When HfZr2NbN4 (#166) is calculated with r2SCAN+SOC (remark: doubtful: it includes the strain energy of another functional's geometry), the formation energy is -1.72 eV per atom. We ran PBEsol+SOC on the (100) surface of Co2Pd2Ni5 (#12) (5.1 Å film) and found that its surface energy is 2.85 J/m². We ran MS0 on a sheet of ZrSnSSe3 (Pm) (1 layer) (remark: doubtful) and found that its electron affinity is 5.15 eV. When a platinum-for-palladium substitution (Pt_Pd) in HfPd (#63) (1 in 12) is calculated with HSE12s, the density of states within about 0.4 eV of the Fermi level is 0.499 states/eV per atom. When Hg substituting for Au in Ag3AuSe2 (I4132) (1 in 4) is calculated with PET-OMAD-S+D3(BJ) (machine-learned potential), the substitution energy is 0.16 eV. We ran HISS on a two-dimensional crystal of silver tetrachloroaurate and found that its ionization energy is 8.40 eV. We ran PBEsol+U on MgVO3 (#63) and found that its largest spin moment on one atom is 1.046 μB. When the (101) surface of BaCo2N2 (#140) (5.0 Å film) is calculated with DFT-PBEsol, the surface energy is 1.13 J/m². We ran DFT (r2SCAN) on an indium-for-germanium substitution (In_Ge) in germanium disulfide (#122) (1 in 16) (remark: doubtful: the moment doesn't fit the electron count, so bands are partly filled on this k-mesh) and found that its net spin moment of the cell is 0.801 μB and its largest spin moment on one atom is 0.072 μB. We ran hybrid DFT (HSE06) on Cd2Zn2STe3 (#6) and found that its theoretical widest gap near the Fermi level is 1.607 eV and its theoretical gap between filled and empty levels is 1.607 eV. We ran DFT-PBEsol on Cu substituting for Ru in Ru2GaB (C2/c) (1 in 12) and found that its density of states within about 0.4 eV of the Fermi level is 0.444 states/eV per atom. When a neutral hydrogen self-interstitial (H_i) in BaP2O4H4 (#68) (44-atom cell) is calculated with rVV10, the theoretical widest gap near the Fermi level is 2.832 eV and the theoretical gap between filled and empty levels is 0.931 eV. When a palladium-for-nickel substitution (Pd_Ni) in nickel monosilicide (#59) (1 in 16) is calculated with DFT (LDA) (remark: doubtful: it includes the strain energy of another functional's geometry), the substitution energy is 0.25 eV. When Rb4O8ICl3 (Imm2) is calculated with MACE-MPA-0 (machine-learned potential), the volume is 22.3 Å³ per atom. We ran PET-MAD-S 1.6 (machine-learned potential) on a neutral arsenic self-interstitial (As_i) in RuPdAs (#216) (48-atom cell, from the pure elements) and found that its formation energy is 1.95 eV. When Mo4InGeC2 (#187) is calculated with vdW-DF3-opt2, the density of states within about 0.4 eV of the Fermi level is 0.597 states/eV per atom.